Crystal, Symmetry, Case, Method, Result
monoclinic ordered CuAlSe₀.₅S₁.₅, C2, Cu-on-Al antisite defect (CuAl), r2SCAN with HSE06 band edges, number of unpaired electrons in the 0 charge state 0.00; number of unpaired electrons in the -1 charge state 1; number of unpaired electrons in the -2 charge state 0.00
orthorhombic Na₂ZnS₂, Ibam, "(101) surface, Na termination above S, from the bulk band edges", HSE06 hybrid DFT, electron affinity (EA) 2.4 eV
tetragonal ordered Zr₀.₅Ti₁.₅Cu, P4mm, "(001) surface, Ti termination above Ti and Cu", r2SCAN meta-GGA, electron work function 3.5 eV
monoclinic BaPO₃F, P2₁/c, "(101̄) surface, OF termination above F", r2SCAN meta-GGA, surface energy per unit area 0.4 J m⁻²